DFT results

crystal, symmetry, case, functional, remark, defect formation enthalpy ΔH_f [eV]
ordered In0.5Ga0.5As0.5Sb0.5, "P1, #1", "V_{As}^0 center (next to 3 Ga and 1 In), 32-atom simulation cell, with respect to the elemental phases", DFT-PBEsol, doubtful: a label or description may not fit the structure that was computed, 2.3
Bi2Te2S, P-1, "neutral S vacancy, 30-atom cell, from the pure elements", DFT-PBEsol, doubtful, 0.9
MnCoPtAl, "F-43m, #216", "V_{Al}^0 center, 32-atom simulation cell, with respect to the elemental phases", N12, doubtful: it includes the strain energy of another functional's geometry, 3.6
Si2C3, "Cm, #8", "V_{C}^0 center (site 2 of 6), supercell size: 50 atoms, chemical potential limit: Si-rich", DFT-HSE06, -, 3.9
Y2Ni4ZnAs3, "P-4m2, #115", "Ni_{i}^0 center, 30-atom simulation cell, with respect to the elemental phases", DFT-r2SCAN, -, 2.0
TiTaAlN, "P-6m2, #187", "Ti_{Ta}^0 center, 32-atom simulation cell, with respect to the elemental phases", DFT-HSE06, doubtful: it includes the strain energy of another functional's geometry, -1.2
In5AlAs3Sb3, "P3m1, #156", "In_{Sb}^0 center (site 2 of 3), 36-atom simulation cell, with respect to the elemental phases", DFT-PBEsol, -, 1.3
Sc4WRu5, "P4/mmm, #123", "Sc_{W}^0 center, 40-atom simulation cell, with respect to the elemental phases", DFT-PBEsol, -, -1.6